Computed values

With SevenNet-0 (machine-learned potential), we obtain for Ba2CaNBi (space group P4/mmm, #123) an average volume per atom of 32.1 Å³/atom.
With HSE, we obtain for Sn4AgCo2 (10-11) (space group R-3m, #166) (film thickness 10.7 Å) a WF of 4.40 eV.
Calculations on TaHfN2 (10-10) (space group P-3m1, #164) (film thickness 10.3 Å) with r2SCAN+SOC yield a DOS near EF (about ±0.2 eV) of 0.084 states/eV per atom.
With r2SCAN+D3(BJ), we obtain for Bi substituting for Si (site 2 of 2) in TiRu5Si4 (space group P4/mmm) (1 in 16) an energy of substitution of 4.51 eV.
With r2SCAN+D3(BJ)-ATM, we obtain for ZnMgS2 (001) (space group Pnma, #62) (film thickness 20.6 Å) an E_vac − E_CBM of 3.04 eV.
With DFT-LDA, we obtain for a nanosheet of HMnCl3 (space group P-1, #2) (1-layer-thick film) (remark: not the ground state) an E_vac − E_VBM of 6.07 eV.
Calculations on a neutral vacancy on the Ca sublattice (V_Ca) (5-fold site) in Ca5Ge3 (space group I4/mcm, #140) (Ge-rich environment, 32 atoms per supercell) with GGA-PBEsol yield a formation enthalpy of 1.35 eV.
Calculations on a neutral Hf interstitial (Hf_i) in Zr3HfO8 (space group C222, #21) (36-atom supercell, referenced to the pure elements) with HSE (remark: doubtful: a label or description may not fit the structure that was computed) yield a formation enthalpy of 4.37 eV.
With AM05, we obtain for a neutral Pt antisite on the Cu site (Pt_Cu) (next to 9 Cu and 4 Pt) in Cu3AgPt (space group I4mm, #107) (25-atom supercell, referenced to the pure elements) (remark: doubtful: it includes the strain energy of another functional's geometry) a formation enthalpy of -0.05 eV.
Calculations on a neutral Al antisite on the Mn site (Al_Mn) in Al3AgMn2 (space group P4/mmm, #123) (cell size N_atoms = 24) with GGA-PBEsol yield a DOS near EF (about ±0.4 eV) of 0.507 states/eV per atom, a spin polarization near EF of -30.21 %, a net spin magnetization integrated over the cell of 13.83 Bohr magnetons and a largest atomic spin magnetic moment of 2.176 Bohr magnetons.
With BEEF-vdW, we obtain for a neutral vacancy on the S sublattice (V_S) (site 4 of 4) in a sheet of ScPS4 (36-atom supercell, referenced to the pure elements) (remark: doubtful: it includes the strain energy of another functional's geometry) a formation enthalpy of 1.35 eV.
With GGA-PBEsol, we obtain for CoLaGe2 (001) (space group Cmcm, #63) (film thickness 12.6 Å) a DOS near EF (about ±0.2 eV) of 0.800 states/eV per atom.